Computed values

1. 3C-SiC (F-43m) with As on 3.7% of the Si sites (1.8×10²¹ cm⁻³), periodic array of neutral dopants, at the undoped r2SCAN lattice, no spin-orbit coupling: HSE06 on r2SCAN geometries (remark: not checked against measurements) EV(doped) − EV(undoped) with the host cores aligned -0.061 eV, Bloch spectral weight of the VB edge 99 %, arsenic character of the valence band edge 0.7 %, doping-induced conduction band edge shift (aligned at the host cores) -0.129 eV, fraction of spectral weight preserved at the conduction band edge 100 %, As-projected weight of the conduction-band edge 4.3 %
2. Fd-3m germanium host with antimony impurities at 3.12% occupancy of the Ge site (1.4×10²¹ cm⁻³), neutral dopants in a periodic supercell, undoped r2SCAN lattice parameters, without SOC, CBM taken at L: TASK on r2SCAN geometries (remark: not checked against measurements) EV(doped) − EV(undoped) with the host cores aligned -0.103 eV, Bloch spectral weight of the VB edge 99 %, antimony character of the valence band edge 4.4 %, doping-induced conduction band edge shift (aligned at the host cores) -0.110 eV, fraction of spectral weight preserved at the conduction band edge 99 %, Sb-projected weight of the conduction-band edge 4.2 %
3. GaAs (F-43m) with C on 3.7% of the As sites (8.1×10²⁰ cm⁻³), periodic array of neutral dopants, at the undoped r2SCAN lattice, no spin-orbit coupling: r2SCAN meta-GGA (remark: not checked against measurements) EV(doped) − EV(undoped) with the host cores aligned 0.029 eV, Bloch spectral weight of the VB edge 98 %, carbon character of the valence band edge 1.9 %, doping-induced conduction band edge shift (aligned at the host cores) -0.202 eV, fraction of spectral weight preserved at the conduction band edge 79 %, C-projected weight of the conduction-band edge 5.7 %
4. Ge (Fd-3m) with Sn on 1.85% of the Ge sites (8.1×10²⁰ cm⁻³), periodic array of neutral dopants, at the undoped r2SCAN lattice, no spin-orbit coupling, conduction band edge taken at L: HSE06 on r2SCAN geometries (remark: not checked against measurements) EV(doped) − EV(undoped) with the host cores aligned 0.030 eV, Bloch spectral weight of the VB edge 99 %, tin character of the valence band edge 3.2 %, doping-induced conduction band edge shift (aligned at the host cores) 0.024 eV, fraction of spectral weight preserved at the conduction band edge 99 %, Sn-projected weight of the conduction-band edge 1.2 %